Simulation summary

compound, case, functional, remark, pseudocubic short-axis length [Å], intermediate pseudocubic lattice parameter [Å], length of the longest pseudocubic cell edge [Å]
tetragonal (P42/nmc) Hf0.5Zr0.5O2 with Mg on 6.25% of the cation sites and compensating vacancies on 3.12% of the O sites, "clamped to the polar phase's (111) plane at +2% biaxial strain, in its own lowest orientation, one quasi-random Hf15Zr15Mg2O62 cell", DFT-PBEsol, "not checked against measurements; the tetragonal cell is distorted, and is tetragonal only on average", 5.087, 5.093, 5.177
"tellurium-doped tetragonal-phase Hf0.5Zr0.5O2 (P42/nmc), doping level 3.12% of cation sites", "stress-free, one quasi-random Zr16Hf15TeO64 cell", DFT-PBEsol, not checked against measurements, 5.068, 5.069, 5.183